chlorine-covered germanium (001) 2×1 surface, reaction Ge2H6(g) + Cl* → GeH3* + GeH3Cl(g) (exchange with a surface group; the two bonds swap partners) at a surface Ge atom, slab model with a 2.56 nm² lateral cell by ωB97M-V//r2SCAN+rVV10 (remark: not checked against measurements) => adsorption energy before reaction (negative if bound) -0.28 eV, reaction energy (from the separated reactants to the separated products) -0.45 eV, reaction energy (from the separated reactants to the adsorbed products, before desorption) -0.80 eV, desorption energy of the gaseous product 0.35 eV
anatase (titanium(IV) oxide), diffusion of interstitial S, path: the lowest for long-range travel, charge +2 by PBEsol (remark: not checked against measurements) => lowest principal value of the saddle's elastic dipole less the ground state's orientation average (positive if it expands the crystal) -2.4 eV, middle principal value of the saddle's elastic dipole less the ground state's orientation average (positive if it expands the crystal) 2.4 eV, highest principal value of the saddle's elastic dipole less the ground state's orientation average (positive if it expands the crystal) 5.8 eV
Ga2O3 [C2/m], β-gallia-type structure, axes b < c < a, β = 104°, in compression along [001], other stresses relaxed by PBEsol (remark: past the first instability in r2SCAN) => true compressive stress (at 12% compressive strain) 29.0 GPa, true compressive stress (at 14% compressive strain) 35.4 GPa, true compressive stress (at 16% compressive strain) 42.7 GPa, true compressive stress (at 18% compressive strain) 51.1 GPa, true compressive stress (at 20% compressive strain) 61.0 GPa, true compressive stress (at 22% compressive strain) 72.2 GPa
Si₃H₈/RhSi(011) (MnP-type, b < a < c setting, Si-terminated) with 7.6 Cl/nm² preadsorbed, slab area 1.58 × 10⁻¹⁴ cm² per cell by optB88-vdW//rev-vdW-DF2 (remark: the same calculation in rev-vdW-DF2 missed its lab check on clean surfaces; an adsorbed state may be short-lived) => adsorption energy (negative if bound) -0.51 eV
amorphous indium gallium zinc oxide with an atomic ratio of In:Ga:Zn = 2:3:1, H atom (neighbours In at 1.72 Å (which has 3 O), Ga at 2.01 Å (3 O); nearest O at 2.48 and 2.67 Å) at an O vacancy holding two H (charge 0; as two H on metals; the missing O was bonded to 2 In and 1 Ga; nearest metals Ga at 1.8 Å, In at 2.1 Å, In at 2.5 Å, Ga at 3.0 Å and Zn at 3.0 Å) by HSE06 on r2SCAN geometries (remark: such values missed their lab check, which had only other elements; a learned potential made the glass) => quadrupole coupling C_Q of ²H 0.079 MHz, field-gradient asymmetry η 0.10
α-cristobalite SiO₂(101) with a single-silanol density of 4.9 nm⁻², band of the torsion of SH bonded to Mo (mixed with the Mo-S stretch of SH bonded to Mo; one mode per cell) at the reacting site after the step O-MoOCl3* + H2S → O-MoOCl2(SH)* + HCl (earlier: MoOCl4 binds at O-H and loses Cl as HCl), computational cell 1.6 nm² in area by rev-vdW-DF2 (remark: not checked against measurements; the product may have lower forms; less sure, as it couples to atoms that were held) => infrared intensity (per cell, field normal to the surface) 0.1 km/mol
splitting of adsorbed Al(CH3)2Cp into adsorbed Al(CH₃)₂ and adsorbed cyclopentadienyl on Al/Ir-terminated IrAl(110) by harmonic transition-state theory on RPBE//rev-vdW-DF2 (remark: an adsorbate's ring lies on the surface, and has nearly left its metal) => log10 of the forward rate constant in s⁻¹ (200 °C) 8.7, log10 of the forward rate constant in s⁻¹ (300 °C) 9.5, log10 of the forward rate constant in s⁻¹ (400 °C) 10.2
amorphous In-Ga-Zn oxide (In:Ga:Zn = 1:2:1), O atom (neighbours Ga at 1.84 Å (which has 4 O), Ga at 1.88 Å (5 O), In at 2.18 Å (5 O)), defect-free, quenched sample 5 by HSE06 ΔSCF on r2SCAN geometries (remark: not checked against measurements; a learned potential made the glass) => core-level O 1s binding-energy shift (relative to its element's mean in the defect-free film) 0.08 eV
orthorhombic silicon carbodiimide nitride [Aea2, No. 41], Cd-on-Si substitution (Cd_Si) by DD-RSH-CAM => distance from the Cd atom to its nearest neighbour, N (charge +4) 2.08 Å, displacement of the Cd atom from the lattice site (charge +4) 3.38 Å, distance from the Cd atom to its nearest neighbour, N (charge +3) 2.13 Å, displacement of the Cd atom from the lattice site (charge +3) 1.31 Å, distance from the Cd atom to its nearest neighbour, N (charge +2) 2.12 Å, displacement of the Cd atom from the lattice site (charge +2) 1.16 Å
wurtzite gallium mononitride, Rh-on-Ga substitution (Rh_Ga), charge +1, spin 1/2, about C1 symmetry, nucleus: Ga with 4 N at 1.94 to 1.99 Å, 3.24 Å from the atom with the most spin by r2SCAN on HSE06 geometries => quadrupole coupling eQVzz/h of ⁶⁹Ga 11.9 MHz, net spin on the atom (in its Voronoi cell) 0.005 electrons
reaction MoCp(CO)2(NO)* → Mo(cyclo[CCHCHCHCH])(CO)2(NO)* + H* on Mo(321) precovered with 10.8 NH per nm², slab area 1.67 × 10⁻¹⁴ cm² per cell by rev-vdW-DF2 (remark: this method missed its lab check on clean surfaces' barriers; the barrier may be far too high, as the path may not begin at the reactant's lowest pose; it binds differently on the clean surface) => energy of the transition state less that on the clean surface, both relative to the gas 4.73 eV
bare (0001) surface of α-Al₂O₃, reaction WF5* → WF4* + F* (further dissociation; following WF6 → WF5* + F*; the grafted W is bonded to three O of the surface), slab model with a 1.37 nm² lateral cell by HSE06-D3(BJ)//r2SCAN+rVV10 (remark: not checked against measurements; the starting surface has a lower form) => reaction energy -0.45 eV, reaction energy (to the product, at the best site found) -1.17 eV
amorphous indium gallium zinc oxide with an atomic ratio of In:Ga:Zn = 2:1:1, O atom (bonded to 3 In and 1 Ga; 3.28 Å from the defect) at an O vacancy holding two H (charge +2; as one H on metal and a hydroxyl; the missing O was bonded to 1 In, 2 Ga and 1 Zn; nearest metals Ga at 1.7 Å, Zn at 2.0 Å, In at 2.2 Å, Ga at 2.9 Å and In at 3.8 Å) by r²SCAN (remark: such values missed their lab check; a learned potential made the glass) => quadrupole coupling C_Q of ¹⁷O -3.60 MHz, field-gradient asymmetry η 0.83
cyclo[C(CH₂CH₃)CH₂CH₂CH₂CH]* on Rh(100) by rev-vdW-DF2 => shortest bond from adsorbate C to surface Rh 2.14 Å, longest C-C bond length within the adsorbate 1.53 Å
RuSi [Pm-3m], W migration by the vacancy mechanism, on Ru's site, paired with a vacancy of Ru by optB86b-vdW on r2SCAN geometries (remark: not checked against measurements; may not be converged with the cell's size) => solute-vacancy binding energy (positive if they attract) -0.14 eV
WSe2, recoiling Se atom, 2H polytype, bonded to 3 W, 150-atom cell at 0 K, at r2SCAN+rVV10's lattice, kicked along [0.8 -1 0.2 -0.14], 60° from pointing at a bonded neighbour, on a line that passes 1.5 Å from the Se atom 3.0 Å ahead, one trajectory after a recoil of 15.7 eV by PBEsol on r2SCAN geometries (remark: not checked against measurements; may be off, as a trajectory didn't conserve energy well) => potential energy over the perfect crystal's (at the trajectory's highest frame) 11.22 eV
bare (111) face of Cu₂O, S atom (bonded to H and C, and to Cu of the surface) of intact adsorbed EtSH, adsorption density 0.81 nm⁻² by PBEsol ΔSCF on r2SCAN+rVV10 geometries (remark: not checked against measurements; another termination may be more stable; the surface is metastable, as it has a lower form; less sure, as electrons probably drifted into a level that the hole pulls down) => core-level S 2p3/2 binding-energy shift (relative to S bonded to H and C in gaseous EtSH) 0.14 eV
gaseous AlF2Cl, name: chlorodifluoroaluminium by binary-encounter-Bethe (BEB) theory on Hartree-Fock orbitals with an ωB97M-V threshold (remark: this method missed its lab check) => peak total electron-impact ionization cross section 6.76 Å²
rhombohedral barium metatitanate [R3m, No. 160], N interstitial defect (Nᵢ) by DD-RSH-CAM (remark: a lower state may be missing; a charge may not be stable; this method missed its lab check) => transition level above valence band (+2/+1) 2.65 eV, transition level below conduction band (+2/+1) 2.54 eV, transition level above valence band (+1/0) 2.66 eV, transition level below conduction band (+1/0) 2.54 eV
amorphous indium gallium zinc oxide with an atomic ratio of In:Ga:Zn = 3:2:1, Zn atom (neighbours O at 1.93, 1.96 and 1.99 Å; H at 1.63 Å; nearest metal In at 3.12 Å; 1.63 Å from the defect) at an O vacancy holding two H (charge +2; as one H on metal and a hydroxyl; the missing O was bonded to 1 In, 1 Ga and 1 Zn; nearest metals Zn at 1.9 Å, Ga at 1.9 Å, In at 2.3 Å, Ga at 3.3 Å and In at 3.7 Å) by r²SCAN (remark: such values missed their lab check; a learned potential made the glass) => quadrupole coupling C_Q of ⁶⁷Zn 15.2 MHz, field-gradient asymmetry η 0.63
Nb [Im-3m], Zn on Nb's site at the 1/2⟨111⟩ screw dislocation, Burgers vector 1/2⟨111⟩, line along ⟨111⟩, one defect per 8.5 Å of line by PBEsol => distance from Zn to its nearest atom (at the core) 2.72 Å, Löwdin charge of Zn (at the core) 1.06 e, distance of its best site from the core's centre 3.2 Å, excess Voronoi volume of its best site in the clean core 0.8 %
H₃PO₄ attack on an Al(OH)₂(H₂O)-PH₂ cluster representing AlP with Al–P bond rupture in aqueous medium, extra explicit waters: 3, etchant: 1 M, path: new group binds to the metal first by ωB97M-V/SMD//B3LYP-D4 (remark: this method missed its lab check; includes the metal's uptake of water; the metal may hold too few waters) => electronic energy of the reactant complex relative to the separated reactants -82.2 kJ/mol, electronic energy of the first transition state relative to the separated reactants (Al-O forms and H transfer) -56.8 kJ/mol, electronic energy of the first intermediate relative to the separated reactants (with the bond whole and a new group other than water on the metal) -68.6 kJ/mol, electronic energy of the second transition state relative to the separated reactants (3 H transfers) -64.1 kJ/mol, electronic energy of the second intermediate relative to the separated reactants (with the bond whole and a new group other than water on the metal) -124.5 kJ/mol, electronic energy of the third transition state relative to the separated reactants (H transfer) -73.3 kJ/mol
third transition state in the aqueous cleavage of the Si-Sb bond of Si(OH)3-SbH2 (a cluster model of antimony-doped silicon) by OH⁻, 3 further explicit waters, etchant at 1 mol/L, associative path; at this point: H transfer by ωB97M-V/SMD//B3LYP-D4 => intrinsic atomic orbital charge on the central Si 1.90 e, intrinsic atomic orbital charge on the leaving Sb -0.14 e
elemental silicon-I, Sn–Ni defect pair (Sn_Si–Niᵢ), charge +1, spin 1/2, about Cs symmetry, nucleus: Si with 4 Si at 2.34 to 2.47 Å and 1 Ni at 2.37 Å, 2.37 Å from the atom with the most spin, mean of 2 alike by HSE06 (remark: sensitive to the k-mesh; the isotropic part lacks core polarization) => principal ²⁹Si hyperfine value (smallest in size) 2.04 MHz, principal ²⁹Si hyperfine value (middle in size) 9.82 MHz, principal ²⁹Si hyperfine value (largest in size) 12.8 MHz